[PBE0-D3(BJ) on r2SCAN+rVV10 geometries] low-k organosilicate glass (SiCOH) with a 1:3 CH3:Si ratio (Si30C10O55H30 supercell), reaction Si-CH3 + HCl → Si-Cl + CH4 of one molecule with one Si-CH3 bond, scission of a representative 1.84 Å bond, with 3 O and 1 C around the attacked silicon and 3 H and 1 Si around the leaving carbon, whose other bonds lie 107°, 113° and 114° from it (remark: the same calculation in r2SCAN+rVV10 missed its lab check on reaction energies; the glass is a bond-switching model): overall reaction energy from the separated molecule and glass to the reacted glass and gaseous by-product (negative if exothermic) = -0.95 eV
[RPBE//rev-vdW-DF2] splitting of C2H5* into co-products CH3* and CH2* on the (111) face of copper (remark: not checked against measurements): ΔE_r (each adsorbed species calculated separately) = 1.22 eV
[r2SCAN+rVV10//rev-vdW-DF2] the reaction CH3CH2C* → CH3CHC* + H* on Mo(321) (remark: not checked against measurements): ΔE_r (each adsorbed species calculated separately) = -0.68 eV
[HSE06-D3(BJ)//r2SCAN+rVV10] Si(100)-(2×1), with one H on each dimer atom, reaction Hacac → acac* + H* (by O-H scission, opening one of the surface's Si-Si bonds; Hacac = acetylacetone (enol)), 1.18 nm² cell (remark: not checked against measurements): reaction energy with the products still adsorbed and the surface annealed, referenced to the separated reactants = -0.49 eV
[RPBE//r2SCAN+rVV10] amorphous SiO2 with 4.1 OH/nm², reaction O-H* + O-Zr(NEtMe)3* → (O)2Zr(NEtMe)2* + HNEtMe (later ligand exchange; following O-H* + Zr(NEtMe)4 → O-Zr(NEtMe)3* + HNEtMe; the grafted Zr is bonded to one O of the surface), surface cell area 1.45 nm² (remark: not checked against measurements; may be largely strain; one patch of a glass that a learned potential made): reaction energy with products at infinite separation = -0.81 eV, surface reaction energy excluding product desorption = -0.35 eV, ΔE_des of the gaseous product = -0.46 eV
[optB88-vdW//rev-vdW-DF2] the reaction Al(N(CH3)2)Cl* → AlCl* + N(CH3)2* on Al-terminated γ-TiAl(110) (remark: this method puts whole depositions too far uphill): ΔE_r (each adsorbed species calculated separately) = 0.43 eV
[r2SCAN+rVV10//rev-vdW-DF2] step H2* + Cl* → HCl* + H* on Rh(111) with a preadsorbed Cl coverage of 4.0 nm⁻², 1.01 nm² surface supercell (remark: not checked against measurements; an adsorbed state may be short-lived; the slab's lower magnetic state isn't used): ΔE_r (each adsorbed species calculated separately) = 0.77 eV
[rev-vdW-DF2//r2SCAN+rVV10] bare TiN(100), reaction Mo(PhEt)2 → Mo(PhEt)* + PhEt* (Mo(PhEt)2 = bis(ethylbenzene)molybdenum) at a full inhibitor layer of acetic acid (bound by AcOH → C2H3O2* + ½ H2; 5.6 per nm²), less one molecule per cell,, 1.78 nm² cell (remark: not checked against measurements): reaction energy from the separated reactants to the adsorbed products = -0.80 eV